Calculated properties

Compound & System & Functional & Remark & Principal ⁷⁵As hyperfine value (smallest in size) [MHz] & Principal ⁷⁵As hyperfine value (middle in size) [MHz] & Principal ⁷⁵As hyperfine value (largest in size) [MHz] \\
\hline
GaAs (gallium arsenide) & Ga monovacancy adjacent to a substitutional O impurity at the As site (VGa–OAs), charge 0, spin 1, about Cs symmetry, nucleus: As with 4 Ga at 2.45 to 2.49 Å, 6.77 Å from the atom with the most spin, mean of 2 alike & HSE06 & the isotropic part lacks core polarization; in a test radical the isotropic part was over 25% off the all-electron value & 7.02 & 7.64 & 24.6 \\